Formula  Symmetry  Functional  Formation energy [eV per atom]
InPdAgSc  F-43m  r2SCAN meta-GGA  -0.61
Ba3ZnO4  Cmmm  MACE-MPA-0 (machine-learned potential)  -2.11
Sc2ZrCu3  P4/mmm  r²SCAN+SOC  -0.22
AgAuTi4  P4/mmm  HSE06 hybrid DFT  -0.20
Rh3Ga  Pm-3m  MACE-MPA-0 (machine-learned potential)  -0.29
discandium carbide  P63mc  MACE-MPA-0 (machine-learned potential)  -0.48
TiPTe  Immm  r²SCAN+rVV10  -0.82
Lu2In3Ga3N8  P3m1  HSE06 hybrid DFT  -0.50